First-principles data

Ga₂InO₆Sc (space group R3) was studied in DFT-PBE (remark: doubtful: it includes the strain energy of another functional's geometry), where its formation energy from the elements equals -2.13 eV per atom.